Calculated properties

| compound | space group | case | theory | remark | result |
|---|---|---|---|---|---|
| CeNiAs (cerium nickel arsenide) | P-6m2, no. 187 | (0001)-oriented surface, half a plane of Ce termination above NiAs | DFT-r2SCAN | - | Δz of surface Ce (positive away from the slab center) -0.36 angstrom |
| CaBiS2F | P4/nmm | (100) surface, ending in CaBiS2F over CaBiS2F | r2SCAN+rVV10 | - | Δz of surface Ca (positive away from the slab center) -0.45 angstrom; Δz of surface Bi (positive away from the slab center) 0.01 angstrom; Δz of surface F (positive away from the slab center) -0.08 angstrom |
| ordered Mg<sub>0.125</sub>Cd<sub>0.875</sub>Te | F-43m, no. 216 | (110)-oriented surface, half a plane of Cd<sub>4</sub>Te<sub>4</sub> termination above MgCd<sub>3</sub>Te<sub>4</sub> | r2SCAN+rVV10 | - | Δz of surface Te (positive away from the slab center) 0.19 angstrom; Δz of surface Cd (positive away from the slab center) -0.66 angstrom |
| TiFeSi | Amm2 | (011) surface, ending in Ti over Si | DFT-r2SCAN | - | Δz of surface Ti (positive away from the slab center) -0.11 angstrom |
| Ba<sub>2</sub>VO<sub>4</sub> (barium vanadium oxide) | I4/mmm, no. 139 | (100)-oriented surface, Ba<sub>2</sub>VO<sub>4</sub> termination above Ba<sub>2</sub>VO<sub>4</sub> | r2SCAN+U | - | Δz of surface Ba (positive away from the slab center) -0.17 angstrom; Δz of surface O (positive away from the slab center) -0.14 angstrom; Δz of surface V (positive away from the slab center) -0.24 angstrom |
| Pd(SO4)2 | C2/m | (110) surface, ending in O over O and S | r2SCAN+rVV10 | - | Δz of surface O (positive away from the slab center) 0.04 angstrom |
| Ba<sub>3</sub>MgGeN<sub>4</sub> | Pnna, no. 52 | (100)-oriented surface, 2 Ba termination above 2 N and 2 N | DFT-r2SCAN | The ionisation energy lies outside the usual range, so it may be wrong | Δz of surface Ba (positive away from the slab center) 0.43 angstrom |
| BaCu<sub>2</sub>Sb<sub>2</sub> (barium copper antimonide) | I4/mmm, no. 139 | (001)-oriented surface, half a plane of Ba termination above Sb | DFT-r2SCAN | - | Δz of surface Ba (positive away from the slab center) -0.43 angstrom |
| Sr<sub>2</sub>ZnN<sub>2</sub> (strontium zinc nitride) | I4/mmm, no. 139 | (001)-oriented surface, Sr termination above N | DFT-r2SCAN | The ionisation energy lies outside the usual range, so it may be wrong | Δz of surface Sr (positive away from the slab center) 0.04 angstrom |
| C<sub>11</sub>H<sub>18</sub>CdO<sub>10</sub> | P-1, no. 2 | (101)-oriented surface, H (out of H<sub>3</sub>O) termination above H<sub>2</sub>O (out of H<sub>3</sub>O) and O | r2SCAN+rVV10 | - | Δz of surface H (positive away from the slab center) -0.59 angstrom |
| ordered Sr<sub>0.5</sub>Ca<sub>0.5</sub>Te | R-3m, no. 166 | (10-17)-oriented surface, half a plane of Ca termination above Te | r2SCAN+rVV10 | - | Δz of surface Ca (positive away from the slab center) -0.32 angstrom |
| Mg4NiPt3 | I4/mmm | (101) surface, ending in half a plane of Ni over Mg | DFT-r2SCAN | - | Δz of surface Ni (positive away from the slab center) -0.50 angstrom |
| O3-NaFeO<sub>2</sub> | - | (10-17)-oriented surface, half a plane of Na termination above O | r2SCAN+U | - | Δz of surface Na (positive away from the slab center) 0.07 angstrom |
| MnIr8 | I4/mmm | (301) surface, ending in MnIr8 over MnIr8 | DFT-r2SCAN | - | Δz of surface Ir (positive away from the slab center) -0.05 angstrom; Δz of surface Mn (positive away from the slab center) 0.07 angstrom |
| Na6ZnSn2 | C2/m | (31-1) surface, ending in Sn over Na | DFT-r2SCAN | - | Δz of surface Sn (positive away from the slab center) -0.23 angstrom |
| CsYbS<sub>2</sub> (cesium ytterbium sulfide) | R-3m, no. 166 | (0001)-oriented surface, half a plane of Cs termination above S | r2SCAN+rVV10 | - | Δz of surface Cs (positive away from the slab center) -0.30 angstrom |
| intermetallic TiNb<sub>4</sub> | Fmmm, no. 69 | (113)-oriented surface, Nb termination above Nb and Ti | DFT-r2SCAN | - | Δz of surface Nb (positive away from the slab center) -0.27 angstrom |
| Mg | I4/mmm, no. 139 | (100)-oriented surface, Mg termination above Mg | DFT-r2SCAN | - | Δz of surface Mg (positive away from the slab center) 0.01 angstrom |
| GdNi<sub>4</sub>B (gadolinium nickel boride) | P6/mmm, no. 191 | (10-11)-oriented surface, half a plane of Gd termination above Ni | DFT-r2SCAN | - | Δz of surface Gd (positive away from the slab center) -0.01 angstrom |
| intermetallic Cu<sub>3</sub>Sn | P6<sub>3</sub>/mmc, no. 194 | (10-11)-oriented surface, 2 Cu termination above CuSn | DFT-r2SCAN | - | Δz of surface Cu (positive away from the slab center) -0.29 angstrom |
| LiPN<sub>2</sub> | I-42d, no. 122 | (001)-oriented surface, half a plane of N termination above LiP | DFT-r2SCAN | - | Δz of surface N (positive away from the slab center) 0.34 angstrom |
| NH<sub>4</sub>In(HPO<sub>3</sub>)<sub>2</sub> | P6<sub>3</sub>mc, no. 186 | (10-10)-oriented surface, half a plane of H<sub>2</sub>P<sub>2</sub> termination above O | r2SCAN+rVV10 | - | Δz of surface H (positive away from the slab center) -0.66 angstrom; Δz of surface P (positive away from the slab center) 0.22 angstrom |
| ScTi<sub>2</sub>N (scandium titanium nitride) | Cmmm, no. 65 | (110)-oriented surface, half a plane of Sc termination above Ti | DFT-r2SCAN | - | Δz of surface Sc (positive away from the slab center) -0.19 angstrom |
| Zr(C<sub>2</sub>O<sub>4</sub>)(OH)<sub>2</sub> | C2/c, no. 15 | (11-1)-oriented surface, H termination above O | DFT-r2SCAN | - | Δz of surface H (positive away from the slab center) 0.04 angstrom |